r²SCAN with a full core hole predicts that an O atom (neighbours Zn at 1.94 Å (which has 4 O), Zn at 2.01 Å (4 O), Zn at 2.06 Å (4 O), In at 2.17 Å (6 O)) in non-crystalline In–Ga–Zn oxide with [In]:[Ga]:[Zn] = 1:3:2 (pristine, quenched model 8, 1 eV broadening, energies calibrated against the measured ZnO peak) (remark: not checked against measurements; a learned potential made the glass) has an O K-edge XAS peak cross-section (1st of 2 peaks) of 1.13 Mb and an O K-edge XANES peak height (absolute cross section, 2nd of 2 peaks) of 0.91 Mb.
HSE06 gives C on O's site next to Hf on Zr's site in monoclinic ZrO2 (P21/c) (charge -1, spin 1/2, on the O site with 4 Zr at a mean 2.21 Å, about C1 symmetry, nucleus: O with 4 Zr at 2.13 to 2.32 Å, 2.7 Å from the atom with the most spin) (remark: this charge is never the stable one) an isotropic ¹⁷O HFCC of -16.9 MHz, a ¹⁷O dipolar hyperfine coupling T (A∥ = a_iso + 2T) of -5.22 MHz, a ¹⁷O quadrupole coupling constant of -0.81 MHz, an EFG asymmetry parameter η of 0.42, a local spin population from Voronoi analysis of 0.035 electrons and a local s-channel spin population (PAW-sphere projection) of 0.002 electrons.
r2SCAN gives a C interstitial (Cᵢ) in TiB₂ (P6/mmm, No. 191) (additional low-energy C_i geometry, neighbors B ×4 and Ti ×2, nearest perfect-crystal Ti site 1.54 Å away) a ħω_min of the three C normal modes (frozen host) of 38 meV, a C vibrational energy ħω (middle of three modes, frozen host lattice) of 64 meV and a highest C vibrational frequency ħω in the rigid-lattice approximation of 129 meV.
r²SCAN on r²SCAN+rVV10 geometries gives intact adsorbed Sn(NMe2)4 on Si(100)-(2×1) with the dangling bond of every dimer atom saturated by one F (adsorbed at an areal density of 0.85/nm²) (remark: at best metastable, as a reacted form is lower) a change in vacuum level on adsorption (after minus before) of -1.67 eV.